Simulation summary

LDA on rescaled PBEsol geometries predicts that the solute W on the (111) surface of elemental rhodium (Rh) (space group Fm-3m) (surface: vicinal (332) (unreconstructed), step: B (close-packed, triangular microfacet), terrace width: 12.3 Å, line density: 1 W/8.0 Å of step, site: substitutional W_Rh in the step edge) has a μ(W) of 0.0 μB.
DFT-r2SCAN predicts that W(i) migration in tantalum diboride (TaB2) (space group P6/mmm) has a magnetic moment of W at the transition state of 0 μB, a saddle-point relaxation volume of 31.3 Å³, a d_min(W-B) at the TS of 2.15 Å and a d_min(W-Ta) at the TS of 2.54 Å.